compound & space group & experiment & functional & remark & result \\
\hline
Ni₄AlAs₃ & P6̄m2 & - & DFT-HSE06 & - & calculated electronic band gap 0.00 eV \\
La₆TlIn₃ & Pmm2 & - & PET-OMAD-S (machine-learned potential) & - & mean atomic volume 30.4 Å³ per atom \\
Ga₇P₆Sb & R3m & - & DFT-PBEsol & - & minimum optical phonon frequency ω_min at the Γ point (imaginary modes negative) 34.86 cm-1 \\
B11 TiAg & P4/nmm & a = 4.11 Å (tP4) & DFT-r2SCAN & - & cell length a 2.893 Å; c lattice constant 8.183 Å; density 7.550 g/cm³; ⟨dNN⟩ 2.838 Å \\
MgPo & F-43m & - & DFT-PBEsol & - & electron effective mass m* 0.08 m₀ \\
TaTiN₂ & P31m & - & DFT-HSE06 & - & calculated electronic band gap 0.00 eV \\
Nb₂MoZn & P4/mmm & - & HSEsol & without LO-TO splitting & highest-frequency Γ mode without LO–TO splitting 266 cm-1 \\
Cs₃RbH₄Se₄ & P1 & - & DFT-r2SCAN & - & mean atomic volume 33.2 Å³ per atom \\
Ta₄Zr₂C₃ & P31m & - & r2SCAN+SOC & - & formation enthalpy -0.68 eV atom⁻¹ \\
Ag2TlPBr6 & R-3 & - & DD-RSH-CAM & - & calculated electronic band gap 3.19 eV \\
AuGa₅Te₈ & P4̄2m & - & PET-OMat-S (machine-learned potential) & - & mean atomic volume 32.2 Å³ per atom \\
LiTe₂S & Cm & - & optB88-vdW & - & electronic DOS in a window of about ±0.2 eV centered on the Fermi energy 0.333 states/eV per atom; average band velocity magnitude at EF 3.830 10⁵ m/s; ħω_p (directional average) 2.404 eV; ⟨ρλ⟩ (orientational average) 38.53 10⁻¹⁶ Ω m² \\